Formula  Symmetry  System  Method  Remark  Result
Ta2ReS5Se  No. 8  neutral S self-interstitial, 36-atom cell  r²SCAN+D3(BJ)  -  density of states within about 0.4 eV of the Fermi energy 0.272 states/eV per atom
LaMn4Al8  No. 12  -  r2SCAN  not the ground state  density of states within about 0.4 eV of the Fermi energy 0.504 states/eV per atom; spin polarization P close to the Fermi level -39.30 %; max. atomic spin moment ms 3.088 μB
Pt3SeTe5  P31m  neutral Te vacancy (site 2 of 2), 27-atom cell  r2SCAN  -  density of states within about 0.4 eV of the Fermi energy 0.368 states/eV per atom
Mg7PbGe4  Cm  far pair  r2SCAN  -  density of states within about 0.4 eV of the Fermi energy 0.220 states/eV per atom
Zr4PdAu  No. 123  neutral Au-on-Pd antisite, 24-atom cell  N12  -  density of states within about 0.4 eV of the Fermi energy 0.694 states/eV per atom
TaPtSe2Te2  No. 164  Bi substitutional on Se, 1 in 8  HSE06  -  density of states within about 0.4 eV of the Fermi energy 0.327 states/eV per atom
Y2Co4GaGe3  No. 21  -  r2SCAN  -  density of states within about 0.4 eV of the Fermi energy 0.735 states/eV per atom
Ge7C  P-43m  -  rSCAN  -  density of states within about 0.4 eV of the Fermi energy 0.076 states/eV per atom
MgLa2Sn9  No. 123  neutral Mg-on-Sn antisite (site 2 of 4), 24-atom cell  BEEF-vdW  -  density of states within about 0.4 eV of the Fermi energy 0.555 states/eV per atom
Ru3Ir  No. 187  Au substitutional on Ru (next to 3 Ir and 9 Ru), 1 in 27  PBEsol  -  density of states within about 0.4 eV of the Fermi energy 0.857 states/eV per atom
Ti5NbC2As2  No. 38  -  PBEsol  -  density of states within about 0.4 eV of the Fermi energy 0.459 states/eV per atom; mixing energy relative to Nb3CAs and Ti3CAs in the Cmcm structure -9.577 meV per atom
Hf2AsP  R3m  neutral C interstitial, 52-atom cell  r²SCAN+SOC  -  density of states within about 0.4 eV of the Fermi energy 0.196 states/eV per atom